r²SCAN predicts that the HfCo2Si2(103) surface [I4/mmm] (spin polarization neglected) has a specific surface energy of 2.15 J m-2.
r2SCAN+U gives Fe4(PO4)3 [Cc] a volumetric mass density of 3.75 g/cc and a signed distance to the hull of all other phases (positive above) of 16 meV per atom.
DD-r2SCANH with spin-orbit coupling predicts that GaGeO3 [P-31m] has a DD-r2SCANH minimum direct gap minus fundamental gap of 0.08 eV.
r²SCAN gives the Ca8N5(211) surface [F-43m] a specific surface energy of 0.82 J m-2.
HSE06 with independent particles, at long wavelengths predicts that Ba3SeO6 [R-3] has a HSE06 independent-particle birefringence in the long-wavelength limit of 0.011 and a static refractive index (HSE06, independent-particle approximation) of 1.91.
r²SCAN gives BiInO4 [P2/c] a bulk modulus K of 146 GPa.
r2SCAN+rVV10 predicts that Zr3AsTe3 [P2_1/m] has a heat of formation of -1.14 eV atom⁻¹.
r²SCAN gives Cs3AuSi4 [Pmmn] a shear elastic modulus of 11 GPa and a Young's modulus of 27 GPa.
r²SCAN predicts that FeRh5Ga4 [P4/mmm] has a heat of formation of -0.64 eV atom⁻¹.
derived from AMSET without the carriers' screening of phonons (r2SCAN's bands fitted to HSE06's, with spin-orbit coupling), and from the phonons' Boltzmann equation (r2SCAN) gives chalcopyrite silver gallium sulfide a dimensionless figure of merit at 600 K, optimized over hole concentration, with the phonon thermal conductivity scaled from 300 K of 0.72.
anisotropic Eliashberg theory in r2SCAN gives HoCoGe3 [I4mm] an anisotropic Eliashberg T_c (r2SCAN) of 0.0 K.
r²SCAN predicts that LaAuTl2 [I4/mmm] has a bulk modulus K of 57 GPa.